Simulation summary

a-MoO₃ with 4.1 OH/nm² (Mo native oxide model), reaction Hf(MeCp)2Me2 → Hf(MeCp)2Me* + Me* (Hf(MeCp)2Me2 = dimethylbis(methylcyclopentadienyl)hafnium), 1.46 nm² of surface per supercell
functional: ωB97M-V//r²SCAN+rVV10
remark: not checked against measurements; one patch of a glass that a learned potential made
energy of the adsorbed products relative to the separated reactants: -1.82 eV

bare Cu(111), hydridodimethylaluminium adsorbed on a full inhibitor layer of aniline (bound by aniline → C6H6N* + ½ H2; 5.4 per nm²), 1.48 nm² cell
functional: transition-state theory on rev-vdW-DF2//r²SCAN+rVV10
remark: not checked against measurements; with estimated vibrations
base-10 logarithm of the rate constant for desorption of the intact molecule in s⁻¹ at 150 °C: 12.9

clean molybdenum (110) surface, reaction MoO2Cl2 → MoO2Cl* + Cl* at a full inhibitor layer of 1,3-diisopropylimidazol-2-ylidene (bound by IiPr → C9H15N2* + ½ H2; 2.0 per nm²), less one molecule per cell,, cell footprint 1.54 nm², gas pressure set to 10 Pa
functional: transition-state theory on r²SCAN+rVV10
remark: not checked against measurements; an upper limit; with estimated vibrations
log10 of the reaction probability per surface collision at 400 °C: 0.0

clean ruthenium (0001) surface, reaction Ru(EtCp)2 → C14H17Ru* + H* (by C-H scission; Ru(EtCp)2 = bis(ethylcyclopentadienyl)ruthenium) at a full inhibitor layer of imidazole (bound by imidazole → C3H3N2* + ½ H2; 4.4 per nm²), 1.57 nm² of surface per supercell
functional: optB88-vdW//r²SCAN+rVV10
remark: not checked against measurements; the inhibitors move aside, over an unknown barrier; the top may be a constrained point on the way into the layer
saddle-point energy relative to the isolated reactants: 1.12 eV
Ea from the adsorbed state: 2.08 eV
shift of the transition-state energy by the inhibitor, inhibited less uninhibited surface, each at its best site: 2.80 eV